Al₂GaAs₃ (No. 156), (0001) plane strained biaxially by -1.2% by PET-MAD-S 1.6+D3(BJ) (machine-learned potential) (remark: without LO-TO splitting) -> highest Γ-point phonon frequency 388 cm⁻¹
LaSbIn₂O₆ (No. 155) by MACE-MPA-0 (machine-learned potential) (remark: without LO-TO splitting) -> highest Γ-point phonon frequency 593 cm⁻¹
Ca₃GeSe₄ (No. 47) by MACE-MPA-0 (machine-learned potential) (remark: without LO-TO splitting) -> highest Γ-point phonon frequency 220 cm⁻¹
Cu3Au-type Nb₃Si by SevenNet-l3i5 (machine-learned potential) (remark: without LO-TO splitting) -> highest Γ-point phonon frequency 234 cm⁻¹